First-principles data

* tetragonal Sr2RuHfO6 (space group I4/m): r2SCAN (remark: doubtful: the average over energy may be far from the value at the Fermi level itself, and can even change the other way) N(E) within ~0.4 eV of E_F 0.240 states/eV per atom, near-E_F spin polarization -99.16 %
* rhombohedral Ti3Ni4 (space group R-3), platinum dopant on a nickel site (8-fold site), 6.25% Pt-doped: PBE N(E) within ~0.4 eV of E_F 0.923 states/eV per atom
* cubic ordered Hf0.75Ti0.25N (space group Pm-3m), neutral hafnium on the titanium site, 32-atom simulation cell: LDA N(E) within ~0.4 eV of E_F 0.326 states/eV per atom
* rhombohedral LaCo2Ge (space group R-3m), neutral lanthanum vacancy, 32-atom simulation cell: LDA N(E) within ~0.4 eV of E_F 1.051 states/eV per atom
* orthorhombic ordered Ta0.5Nb0.5B2 (space group Immm): LAK N(E) within ~0.4 eV of E_F 0.307 states/eV per atom
* MgCu2-type ScAl2, hafnium dopant on a scandium site, 1 out of 8: PBE N(E) within ~0.4 eV of E_F 0.508 states/eV per atom
* tetragonal AgHf2Sb3 (space group P-4m2): PBEsol N(E) within ~0.4 eV of E_F 0.487 states/eV per atom
* cubic Ni2MnSi (space group Fm-3m), neutral nickel vacancy, 32-atom simulation cell: PBEsol N(E) within ~0.4 eV of E_F 0.659 states/eV per atom, near-E_F spin polarization -27.05 %, total spin magnetic moment of the cell 29.68 μ_B, highest spin magnetic moment among all atomic sites 3.298 μ_B
* Heusler TiFe2Sn (space group Fm-3m), niobium dopant on a titanium site, 25% Nb-doped: PBEsol N(E) within ~0.4 eV of E_F 0.521 states/eV per atom, near-E_F spin polarization 26.30 %, highest spin magnetic moment among all atomic sites 0.171 μ_B
* fcc Al, substitutional silicon impurity, 1 out of 27: PBE (remark: doubtful: the k-mesh, or the interpolation on it, may be too coarse) N(E) within ~0.4 eV of E_F 0.439 states/eV per atom
* rhombohedral Zr2CN (space group R-3m): r2SCAN N(E) within ~0.4 eV of E_F 0.241 states/eV per atom
* monoclinic SbGe2 (space group P2): r2SCAN N(E) within ~0.4 eV of E_F 0.410 states/eV per atom